gaseous P(OH)2, name: dihydroxophosphorus by ωB97M-V//ωB97X-D3(BJ) (remark: a ground state's spin is unsure) => P 3p share of the extra electron's orbital in the fragmented anion 74 %, O 2p share of the extra electron's orbital in the fragmented anion 23 %, root-mean-square radius of the extra electron's orbital in the fragmented anion 1.7 Å
gaseous BMe3(PH3), name: trimethyl(phosphine)boron by ωB97M-V//ωB97X-D3(BJ) (remark: the ion is at best metastable) => P 3p share of the extra electron's orbital in the fragmented anion 62 %, H 1s share of the extra electron's orbital in the fragmented anion 17 %, B 2p share of the extra electron's orbital in the fragmented anion 12 %, root-mean-square radius of the extra electron's orbital in the fragmented anion 2.2 Å